- monoclinic Co2 Hf3 Si4 [C2/m, monoclinic], (110) facet, slab thickness = 7.1 Å: DFT (PBEsol) density of states within about 0.2 eV of the Fermi level 0.665 states/eV per atom
- tetragonal Al3 Ru2 Zn1 [P4/mmm, tetragonal]: optB86b-vdW density of states within about 0.2 eV of the Fermi level 0.280 states/eV per atom
- tetragonal Ca1 La4 Mg5 [P4/mmm, tetragonal], (101) facet, slab thickness = 15.4 Å: HSE03 density of states within about 0.2 eV of the Fermi level 0.901 states/eV per atom
- orthorhombic Cu1 Pd1 Sc1 [Cmcm, orthorhombic], (100) facet, slab thickness = 8.5 Å: r2SCAN meta-GGA density of states within about 0.2 eV of the Fermi level 0.605 states/eV per atom
- Ni2Sn3 [P63/mmc], (0001) surface, 18.5 Å film: TASK density of states within about 0.2 eV of the Fermi level 0.409 states/eV per atom
- trigonal Bi2 P1 Y3 [P-3m1, trigonal]: DFT (PBEsol) density of states within about 0.2 eV of the Fermi level 0.239 states/eV per atom
- rhombohedral Al6 Cu1 La2 Si4 [R-3m, rhombohedral], (10-11) facet, slab thickness = 7.2 Å: HSE06 hybrid DFT density of states within about 0.2 eV of the Fermi level 0.239 states/eV per atom
- tetragonal Al1 Fe2 [I4$_1$/amd, tetragonal], (110) facet, slab thickness = 7.6 Å: r2SCAN+rVV10 density of states within about 0.2 eV of the Fermi level 0.538 states/eV per atom, spin polarisation near the Fermi level -40.06 %, largest spin moment on one atom 2.976 μB